formula	space group	case	theory	remark	result
Ag2RuSc3	-	thin (110)-oriented layer, about 9 Å thick (on the ordered crystal's own axes)	DFT (PBEsol)	-	mean density of states in a window of roughly ±0.2 eV centred on EF 0.887 states/eV per atom
CdGeK2S2Se2	C2	-	HSE06 hybrid DFT	-	heat of formation -0.9 eV/atom
EuGe3Pt	I4mm	(100) surface, 6.7 Å film	PBEsol+SOC	-	surface formation energy 0.9 J m-2
PtRh	P4/nmm	(101) surface, 10.2 Å film	r2SCAN meta-GGA	-	vacuum work function 5.2 eV
GdOSi	C2/m	neutral Si vacancy (V_Si), 24-atom cell	DFT (PBEsol)	-	average outward breathing displacement of the defect's nearest neighbours -0.141 Å; maximum atomic displacement in the host lattice 0.148 Å
BiPbRu	Fdd2	-	PBEsol+DMFT	-	long-time d-shell moment in the paramagnet (maximum over sites) 0.164 μB; maximum short-time (τ = 0) d-shell moment 1.464 μB; quasiparticle mass renormalization 1.138
In7Te10	R32	Ni substituting for Te (site 5 of 5), 1 in 20	r2SCAN+rVV10	-	calculated widest DOS gap near the Fermi level EF 0.784 eV; calculated electronic gap between occupied and empty levels 0.784 eV
Sc4RhPt2Pd	R-3m	-	BEEF-vdW	-	mean density of states in a window of roughly ±0.4 eV centred on EF 0.660 states/eV per atom
PtSi2Y	P21/m	neutral Si vacancy (V_Si) (4-fold site), 32-atom cell	DFT (PBEsol)	-	mean density of states in a window of roughly ±0.4 eV centred on EF 0.383 states/eV per atom
ZrSe2	R-3m	sheet, 2 layers	rVV10	-	energy of cleavage 0.4 J m-2
LiPSr	P63/mmc	(11-20) surface, 4.3 Å film	r2SCAN meta-GGA	-	surface formation energy 0.8 J m-2
As3Ga7N2P2	P1	neutral N antisite on the P site (N_P) (site 1 of 2), 28-atom cell, from the pure elements	rMS-RPBEl	doubtful: it includes the strain energy of another functional's geometry	defect formation energy 0.8 eV
zinc metasilicate	R3m	(11-20) surface, 7.8 Å film	HSE06 hybrid DFT	-	calculated E_gap 4.6 eV
BiIrTe	P213	-	SCAN	doubtful: the k-points may have missed a band edge, or a crossing of bands	calculated widest DOS gap near the Fermi level EF 0.636 eV; calculated electronic gap between occupied and empty levels 0.636 eV
BiCdGaTe	R3m	-	r2SCAN meta-GGA	-	cell parameter a 4.539 Å; c 22.59 Å; crystallographic density Dx 6.413 g/cm^3; average nearest-neighbor distance ⟨dNN⟩ 2.743 Å; avg. distance from Ga to its 4 NNs 2.742 Å
HfZr2TaS8	C2/m	P substituting for S (site 3 of 4), 1 in 16	r2SCAN+SOC	doubtful: it includes the strain energy of another functional's geometry	substitutional energy 2.6 eV
HfN4TiZr2	C2/m	-	DFT (PBEsol)	-	heat of formation -1.9 eV/atom
FeRh2Ti3	P4/mmm	(110) surface, 8.2 Å film	HISS	-	calculated E_gap 0.0 eV
In2La6N	-	thin (111)-oriented layer, about 12 Å thick (on the ordered crystal's own axes), with Ga for the outermost In	mTASK	-	vacuum work function 2.2 eV
Fr2I6Th	P-3m1	(10-10) surface, 21.8 Å film	r2SCAN meta-GGA	-	ionisation energy 5.8 eV
Cd3S2Te2Zn	Pm	neutral Zn vacancy (V_Zn), 32-atom cell, from the pure elements	r2SCAN meta-GGA	-	defect formation energy 3.1 eV
CrGaSe3	P21/m	2D sheet, 1 layer	r2SCAN meta-GGA	-	magnetization M 0.6 μB/atom
AsOYZn	R-3m	(11-20) surface, 9.8 Å film	SOGGA	-	ionisation energy 4.0 eV
MnS4Sb2	P-1	Cl substituting for S (Cl_S) (site 2 of 4), 1 in 16	HSE06 hybrid DFT	not the ground state; doubtful: it includes the strain energy of another functional's geometry	substitutional energy 0.6 eV